First-principles data

| crystal | system | theory | remark | result |
|---|---|---|---|---|
| θ-CuAl2 symmetric tilt grain boundary (101)[010] with substitutional P on Al sites | boundary loaded with 4.34 solute atoms per nm² | LAK + Landauer transport | the same calculation in r2SCAN missed its lab check on pure metals' clean boundaries; a lower structure of the clean boundary exists; may not be converged | excess specific resistance relative to the clean boundary 0.525 fΩ m²; AR 1.20 fΩ m²; R̄ 53.5 %; Landauer conductance per unit area 0.4453 ×10¹⁵ S/m² |
| Ru substitutionals on Si sites at the (011) TB in C54 TiSi2 | 0.88 solute atoms per nm², with a the shortest axis and c the longest | LAK + Landauer transport | the same calculation in r2SCAN missed its lab check on pure metals' clean boundaries; may not be converged | excess specific resistance relative to the clean boundary 0.326 fΩ m²; AR 1.14 fΩ m²; R̄ 41.2 %; Landauer conductance per unit area 0.3619 ×10¹⁵ S/m² |
| B_i at the Σ5(310)[001] STGB in L1_2 Al3Sc | boundary loaded with 1.89 solute atoms per nm² | r2SCAN + Landauer transport | this method missed its lab check on pure metals' clean boundaries; may not be converged | excess specific resistance relative to the clean boundary 0.25 fΩ m²; AR 2.04 fΩ m²; R̄ 54.1 %; Landauer conductance per unit area 0.2651 ×10¹⁵ S/m² |
| Σ7 (321) symmetric tilt boundary about [-111] in CsCl-type RuAl with chlorine in place of ruthenium | boundary loaded with 1.0 solute atoms per nm² | PBEsol + Landauer transport | the same calculation in r2SCAN missed its lab check on pure metals' clean boundaries; may not be converged | excess specific resistance relative to the clean boundary 0.14 fΩ m²; AR 1.21 fΩ m²; R̄ 62.3 %; Landauer conductance per unit area 0.5153 ×10¹⁵ S/m² |
| Cl at the Σ11 (113)[1-10] symmetric tilt grain boundary in fcc Ir | substituted for Ir, areal solute concentration 8.16 atoms/nm² | LAK + Landauer transport | the same calculation in r2SCAN missed its lab check on pure metals' clean boundaries; the solute changed the boundary's structure; the solute may have parted the grains; may not be converged | excess specific resistance relative to the clean boundary 1.01 fΩ m²; AR 1.31 fΩ m²; R̄ 72.4 %; Landauer conductance per unit area 0.5537 ×10¹⁵ S/m² |
| Al at the Σ3 (111)[1-10] symmetric tilt grain boundary in bcc Mo | substituted for Mo, areal solute concentration 5.82 atoms/nm² | r2SCAN + Landauer transport | this method missed its lab check on pure metals' clean boundaries; may not be converged | excess specific resistance relative to the clean boundary 0.602 fΩ m²; AR 1.39 fΩ m²; R̄ 62.7 %; Landauer conductance per unit area 0.4516 ×10¹⁵ S/m² |
| substitutional Mo on Al sites at the Σ3 (112)[1-10] STGB in CsCl-structured NiAl | boundary loaded with 2.49 solute atoms per nm² | PBEsol + Landauer transport | the same calculation in r2SCAN missed its lab check on pure metals' clean boundaries; may not be converged | excess specific resistance relative to the clean boundary 0.568 fΩ m²; AR 0.849 fΩ m²; R̄ 47.1 %; Landauer conductance per unit area 0.5549 ×10¹⁵ S/m² |
| Ag in the Σ = 5 (310) symmetric tilt boundary of fcc Cu, tilt axis [001] | substituted for Cu, areal solute concentration 2.47 atoms/nm² | r2SCAN + Landauer transport | this method missed its lab check on pure metals' clean boundaries | excess specific resistance relative to the clean boundary 0.016 fΩ m²; AR 0.169 fΩ m²; R̄ 16.2 %; Landauer conductance per unit area 0.9589 ×10¹⁵ S/m² |
| (21-31) twin boundary in hcp ruthenium containing boron impurities | interstitial segregant, 1.07 atoms/nm² of boundary | r2SCAN + Landauer transport | this method missed its lab check on pure metals' clean boundaries; may not be converged | excess specific resistance relative to the clean boundary -0.015 fΩ m²; AR 0.752 fΩ m²; R̄ 53.3 %; Landauer conductance per unit area 0.7088 ×10¹⁵ S/m² |
| bcc W bicrystal containing interstitial O at an asymmetric Σ75 boundary, (3 -4 0)∥(2 -11 10), misoriented by 52.2° | site 83 of 117, sorted from most to least stable with an ML potential, 0.66 solute atoms nm⁻² | PBEsol + Landauer transport | the same calculation in r2SCAN missed its lab check on pure metals' clean boundaries | excess specific resistance relative to the clean boundary 0.051 fΩ m²; AR 1.53 fΩ m²; mean reflection coefficient for electrons arriving from the (3 -4 0) grain 57.4 %; mean reflection coefficient for electrons arriving from the (2 -11 10) grain 58.0 %; Landauer conductance per unit area 0.3777 ×10¹⁵ S/m² |
| O_i at the fcc Rh asymmetric Σ75 (3 -4 0)/(2 -11 10) GB (52.2° misorientation) | site 2 of 164, sorted from most to least stable with an ML potential, 0.92 solute atoms nm⁻² | LAK + Landauer transport | the same calculation in r2SCAN missed its lab check on pure metals' clean boundaries; the solute changed the boundary's structure | excess specific resistance relative to the clean boundary 0.014 fΩ m²; AR 0.416 fΩ m²; mean reflection coefficient for electrons arriving from the (3 -4 0) grain 49.6 %; mean reflection coefficient for electrons arriving from the (2 -11 10) grain 49.2 %; Landauer conductance per unit area 1.186 ×10¹⁵ S/m² |
| interstitial C solute at the asymmetric grain boundary in MnP-type NiSi with boundary planes (2 -3 5) and (-1 0 -1) and misorientation angle 104° | site 76 of 147, sorted from most to least stable with an ML potential, 0.79 solute atoms nm⁻² | LAK + Landauer transport | the same calculation in r2SCAN missed its lab check on pure metals' clean boundaries; may depend on the cell's size; may not be converged | excess specific resistance relative to the clean boundary 0.16 fΩ m²; AR 2.17 fΩ m²; mean reflection coefficient for electrons arriving from the (2 -3 5) grain 54.8 %; mean reflection coefficient for electrons arriving from the (-1 0 -1) grain 57.9 %; Landauer conductance per unit area 0.2597 ×10¹⁵ S/m² |